First-principles data

r2SCAN predicts that Sr2AuIn3 (space group Cm) has an elastic constant (C46) of 7.2 GPa.

r2SCAN gives Sc4Se3S2 (space group C2/m) an elastic constant (C11) of 107 GPa, an elastic constant (C12) of 46.7 GPa, an elastic constant (C13) of 33.8 GPa, an elastic constant (C22) of 137 GPa, an elastic constant (C23) of 28.8 GPa and an elastic constant (C33) of 138 GPa.

r²SCAN+U predicts that NaMnO2 (space group Pmmn) has an elastic constant (C11) of 350 GPa, an elastic constant (C12) of 48.4 GPa, an elastic constant (C13) of 64.9 GPa, an elastic constant (C22) of 130 GPa, an elastic constant (C23) of 47.2 GPa and an elastic constant (C33) of 215 GPa.

r²SCAN+rVV10 predicts that AgAlSnTe4 (space group I-4) has an elastic constant (C16) of -1.0 GPa.